First-principles data

near-interface Si dangling bond (three Si–C back bonds) in SiO<sub>2</sub>/4H-SiC(11-20) after H addition, Δz = 0.8 Å into 4H-SiC from interface 1; r2SCAN meta-GGA (remark: one site in one model; a lower structure may be missing; the same calculation in HSE06 missed its lab check); binding energy (positive if bound) relative to interstitial H 6.8 Å into the 4H-SiC (Fermi level at the VBM of 4H-SiC): 1.48 eV; binding energy (positive if bound) relative to interstitial H 6.8 Å into the 4H-SiC (Fermi level at mid-gap of 4H-SiC): 3.90 eV; binding energy (positive if bound) relative to interstitial H 6.8 Å into the 4H-SiC (Fermi level at the CBM of 4H-SiC): 2.61 eV